{"formula": "Rb2CoFeSe4", "sg": "Fddd", "xc": "r2SCAN+rVV10", "zz component of the Rb electric-field-gradient tensor in its principal axis system [×10²¹ V/m²]": 1.93, "EFG asymmetry (Rb)": 0.38, "absolute value of the nuclear quadrupole coupling constant of rubidium [MHz]": 6.21, "max. NQR freq. (Rb) [MHz]": 3.18, "zz component of the Co electric-field-gradient tensor in its principal axis system [×10²¹ V/m²]": 2.80, "EFG asymmetry (Co)": 0.46}
{"formula": "monoclinic NbRhPt₄ intermetallic", "sg": "C2/m", "xc": "r2SCAN meta-GGA", "zz component of the Nb electric-field-gradient tensor in its principal axis system [×10²¹ V/m²]": 3.94, "EFG asymmetry (Nb)": 0.42, "absolute value of the nuclear quadrupole coupling constant of niobium [MHz]": 30.5, "max. NQR freq. (Nb) [MHz]": 5.01, "zz component of the Rh electric-field-gradient tensor in its principal axis system [×10²¹ V/m²]": 3.23, "EFG asymmetry (Rh)": 0.13}
{"formula": "trigonal lanthanum gadolinium copper oxide (LaGdCu₂O₄)", "sg": "P3̄m1", "xc": "r2SCAN meta-GGA", "zz component of the La electric-field-gradient tensor in its principal axis system [×10²¹ V/m²]": 20.2, "EFG asymmetry (La)": 0.00, "absolute value of the nuclear quadrupole coupling constant of lanthanum [MHz]": 101, "max. NQR freq. (La) [MHz]": 21.6, "zz component of the Gd electric-field-gradient tensor in its principal axis system [×10²¹ V/m²]": 29.0, "EFG asymmetry (Gd)": 0.00}
{"formula": "rhombohedral Ba₂Ni₂Cu intermetallic", "sg": "R3̄m", "xc": "r2SCAN+rVV10", "zz component of the Ba electric-field-gradient tensor in its principal axis system [×10²¹ V/m²]": -6.10, "EFG asymmetry (Ba)": 0.00, "absolute value of the nuclear quadrupole coupling constant of barium [MHz]": 34.8, "max. NQR freq. (Ba) [MHz]": 17.4, "zz component of the Ni electric-field-gradient tensor in its principal axis system [×10²¹ V/m²]": 6.77, "EFG asymmetry (Ni)": 0.00}
{"formula": "monoclinic AgBr₆O₂Os₂", "sg": "Cm", "xc": "r2SCAN+rVV10", "zz component of the Ag electric-field-gradient tensor in its principal axis system [×10²¹ V/m²]": 3.95, "EFG asymmetry (Ag)": 0.83}
{"formula": "orthorhombic AuGa₂Gd₂Mg₃Y", "sg": "Amm2", "xc": "r2SCAN meta-GGA", "zz component of the Gd electric-field-gradient tensor in its principal axis system [×10²¹ V/m²]": -8.92, "EFG asymmetry (Gd)": 0.83, "absolute value of the nuclear quadrupole coupling constant of gadolinium [MHz]": 274, "max. NQR freq. (Gd) [MHz]": 152, "zz component of the Y electric-field-gradient tensor in its principal axis system [×10²¹ V/m²]": -4.67, "EFG asymmetry (Y)": 0.56}
{"formula": "Zr3Rh2Pd", "sg": "Cmmm", "xc": "r2SCAN meta-GGA", "zz component of the Rh electric-field-gradient tensor in its principal axis system [×10²¹ V/m²]": 1.19, "EFG asymmetry (Rh)": 0.27, "zz component of the Pd electric-field-gradient tensor in its principal axis system [×10²¹ V/m²]": 1.56, "EFG asymmetry (Pd)": 0.64, "absolute value of the nuclear quadrupole coupling constant of palladium [MHz]": 24.9, "max. NQR freq. (Pd) [MHz]": 7.00}
{"formula": "hexagonal titanium antimonide (Ti₅Sb)", "sg": "P6̄2m", "xc": "r2SCAN meta-GGA", "zz component of the Sb electric-field-gradient tensor in its principal axis system [×10²¹ V/m²]": -6.64, "EFG asymmetry (Sb)": 0.00, "absolute value of the nuclear quadrupole coupling constant of antimony [MHz]": 87.2, "max. NQR freq. (Sb) [MHz]": 26.2}
{"formula": "tetragonal Y₂RuRh intermetallic", "sg": "P4/mmm", "xc": "r2SCAN meta-GGA", "zz component of the Y electric-field-gradient tensor in its principal axis system [×10²¹ V/m²]": 0.70, "EFG asymmetry (Y)": 0.17, "zz component of the Ru electric-field-gradient tensor in its principal axis system [×10²¹ V/m²]": -2.04, "EFG asymmetry (Ru)": 0.00, "absolute value of the nuclear quadrupole coupling constant of ruthenium [MHz]": 22.6, "max. NQR freq. (Ru) [MHz]": 6.79}
{"formula": "monoclinic I₄OTaTl", "sg": "C2", "xc": "r2SCAN+rVV10", "zz component of the Tl electric-field-gradient tensor in its principal axis system [×10²¹ V/m²]": -2.89, "EFG asymmetry (Tl)": 0.69, "zz component of the Ta electric-field-gradient tensor in its principal axis system [×10²¹ V/m²]": -62.2, "EFG asymmetry (Ta)": 0.05, "absolute value of the nuclear quadrupole coupling constant of tantalum [MHz]": 4767, "max. NQR freq. (Ta) [MHz]": 1021}
{"formula": "tetragonal lanthanum tin oxide (LaSnO)", "sg": "P4/nmm", "xc": "r2SCAN meta-GGA", "zz component of the O electric-field-gradient tensor in its principal axis system [×10²¹ V/m²]": 0.63, "EFG asymmetry (O)": 0.00, "absolute value of the nuclear quadrupole coupling constant of oxygen [MHz]": 0.390, "max. NQR freq. (O) [MHz]": 0.117}
{"formula": "C2O5F2", "sg": "P41212", "xc": "r2SCAN+rVV10", "zz component of the C electric-field-gradient tensor in its principal axis system [×10²¹ V/m²]": -2.51, "EFG asymmetry (C)": 0.33, "zz component of the F electric-field-gradient tensor in its principal axis system [×10²¹ V/m²]": 25.9, "EFG asymmetry (F)": 0.28}
{"formula": "Ca3Ag3AsP2", "sg": "P-62m", "xc": "r2SCAN meta-GGA", "zz component of the Ca electric-field-gradient tensor in its principal axis system [×10²¹ V/m²]": 1.04, "EFG asymmetry (Ca)": 0.35, "absolute value of the nuclear quadrupole coupling constant of calcium [MHz]": 1.02, "max. NQR freq. (Ca) [MHz]": 0.216, "zz component of the Ag electric-field-gradient tensor in its principal axis system [×10²¹ V/m²]": 3.83, "EFG asymmetry (Ag)": 0.23}
{"formula": "orthorhombic gadolinium aluminate (GdAlO₃)", "sg": "Imma", "xc": "r2SCAN meta-GGA", "zz component of the Gd electric-field-gradient tensor in its principal axis system [×10²¹ V/m²]": -13.3, "EFG asymmetry (Gd)": 0.60, "absolute value of the nuclear quadrupole coupling constant of gadolinium [MHz]": 409, "max. NQR freq. (Gd) [MHz]": 217, "zz component of the Al electric-field-gradient tensor in its principal axis system [×10²¹ V/m²]": -0.27, "EFG asymmetry (Al)": 0.47}
{"formula": "orthorhombic MgTiIn intermetallic", "sg": "Pmmn", "xc": "r2SCAN meta-GGA", "zz component of the Mg electric-field-gradient tensor in its principal axis system [×10²¹ V/m²]": -0.87, "EFG asymmetry (Mg)": 0.36, "absolute value of the nuclear quadrupole coupling constant of magnesium [MHz]": 4.18, "max. NQR freq. (Mg) [MHz]": 1.22, "zz component of the Ti electric-field-gradient tensor in its principal axis system [×10²¹ V/m²]": -2.38, "EFG asymmetry (Ti)": 0.86}
{"formula": "cubic francium potassium copper fluoride (Fr₂KCuF₆)", "sg": "Fm3̄m", "xc": "r2SCAN meta-GGA", "zz component of the Fr electric-field-gradient tensor in its principal axis system [×10²¹ V/m²]": 0.00, "zz component of the K electric-field-gradient tensor in its principal axis system [×10²¹ V/m²]": 0.006, "EFG asymmetry (K)": 0.00, "absolute value of the nuclear quadrupole coupling constant of potassium [MHz]": 0.0094, "max. NQR freq. (K) [MHz]": 0.0047, "zz component of the Cu electric-field-gradient tensor in its principal axis system [×10²¹ V/m²]": 0.00}
{"formula": "monoclinic calcium vanadium fluoride (CaVF₄)", "sg": "C2/c", "xc": "r2SCAN+U", "zz component of the Ca electric-field-gradient tensor in its principal axis system [×10²¹ V/m²]": 0.55, "EFG asymmetry (Ca)": 0.24, "absolute value of the nuclear quadrupole coupling constant of calcium [MHz]": 0.546, "max. NQR freq. (Ca) [MHz]": 0.116, "zz component of the V electric-field-gradient tensor in its principal axis system [×10²¹ V/m²]": -6.64, "EFG asymmetry (V)": 0.57}
{"formula": "C4H5NO2S2", "sg": "P212121", "xc": "r2SCAN+rVV10", "zz component of the N electric-field-gradient tensor in its principal axis system [×10²¹ V/m²]": -7.45, "EFG asymmetry (N)": 0.35, "absolute value of the nuclear quadrupole coupling constant of nitrogen [MHz]": 3.68, "max. NQR freq. (N) [MHz]": 3.08}
{"formula": "SrInGe", "sg": "P63/mmc", "xc": "r2SCAN meta-GGA", "zz component of the In electric-field-gradient tensor in its principal axis system [×10²¹ V/m²]": 4.60, "EFG asymmetry (In)": 0.00, "absolute value of the nuclear quadrupole coupling constant of indium [MHz]": 85.9, "max. NQR freq. (In) [MHz]": 14.3, "zz component of the Ge electric-field-gradient tensor in its principal axis system [×10²¹ V/m²]": -2.71, "EFG asymmetry (Ge)": 0.00}
{"formula": "hexagonal zirconium iron aluminum germanide (Zr₃FeAl₃Ge₂)", "sg": "P6̄2m", "xc": "r2SCAN meta-GGA", "zz component of the Al electric-field-gradient tensor in its principal axis system [×10²¹ V/m²]": -2.44, "EFG asymmetry (Al)": 0.17, "absolute value of the nuclear quadrupole coupling constant of aluminum [MHz]": 8.64, "max. NQR freq. (Al) [MHz]": 2.58, "zz component of the Ge electric-field-gradient tensor in its principal axis system [×10²¹ V/m²]": -4.99, "EFG asymmetry (Ge)": 0.01}
{"formula": "niobium germanium carbide MAX phase", "sg": "P6₃/mmc", "xc": "r2SCAN meta-GGA", "zz component of the Nb electric-field-gradient tensor in its principal axis system [×10²¹ V/m²]": 0.02, "zz component of the Ge electric-field-gradient tensor in its principal axis system [×10²¹ V/m²]": -13.2, "EFG asymmetry (Ge)": 0.00, "absolute value of the nuclear quadrupole coupling constant of germanium [MHz]": 62.7, "max. NQR freq. (Ge) [MHz]": 10.4, "zz component of the C electric-field-gradient tensor in its principal axis system [×10²¹ V/m²]": -0.03}
{"formula": "tetragonal BiCY₃", "sg": "P4/mbm", "xc": "r2SCAN meta-GGA", "zz component of the C electric-field-gradient tensor in its principal axis system [×10²¹ V/m²]": 0.05, "EFG asymmetry (C)": 0.00, "zz component of the Bi electric-field-gradient tensor in its principal axis system [×10²¹ V/m²]": 13.8, "EFG asymmetry (Bi)": 0.40, "absolute value of the nuclear quadrupole coupling constant of bismuth [MHz]": 141, "max. NQR freq. (Bi) [MHz]": 23.1}
{"formula": "monoclinic bismuth indium rhodium oxide (Bi₂InRhO₆)", "sg": "P2₁/c", "xc": "r2SCAN meta-GGA", "zz component of the Bi electric-field-gradient tensor in its principal axis system [×10²¹ V/m²]": 13.5, "EFG asymmetry (Bi)": 0.85, "absolute value of the nuclear quadrupole coupling constant of bismuth [MHz]": 138, "max. NQR freq. (Bi) [MHz]": 21.5, "zz component of the In electric-field-gradient tensor in its principal axis system [×10²¹ V/m²]": -7.07, "EFG asymmetry (In)": 0.68}
{"formula": "rhombohedral bismuth tin selenide (Bi₂SnSe₄)", "sg": "R3̄m", "xc": "r2SCAN+rVV10", "zz component of the Bi electric-field-gradient tensor in its principal axis system [×10²¹ V/m²]": -0.31, "EFG asymmetry (Bi)": 0.00, "absolute value of the nuclear quadrupole coupling constant of bismuth [MHz]": 3.13, "max. NQR freq. (Bi) [MHz]": 0.522, "zz component of the Sn electric-field-gradient tensor in its principal axis system [×10²¹ V/m²]": 0.00}